DFT results

When O3ScTi (R-3) is calculated with r2SCAN+U (on a learned potential's structures, which DFT didn't relax again where its forces were small, with any size correction from that potential's own relaxations) (remark: here with no correction for the supercell's size), the 3D O vacancy migration barrier is 1.01 eV.

When CuNiO4Pd (Imma) is calculated with r2SCAN, the elongation of the Wulff polyhedron is 1, the degree of flatness of the equilibrium particle shape is 1.09, the largest {hkl} Wulff area fraction is 31 %, the weighted surface energy γ̄ (Wulff shape) is 1.202 J/m², the formation energy of a 5-nanometer particle is -0.692 eV atom⁻¹ and the sphericity of the Wulff shape is 0.94.

We ran r2SCAN on Ag2CdS4Si (Pmn2_1) and found that its ε∞ (r2SCAN) is 5.71.

When Cd7Hg16Mg8S32Sn (I-42m) is calculated with HSEsol, the theoretical band gap in the presence of spin-orbit coupling is 0.84 eV, the ρ is 5.67 g/cm3 and the energy above the lowest-energy combination of other phases is 35 meV per atom.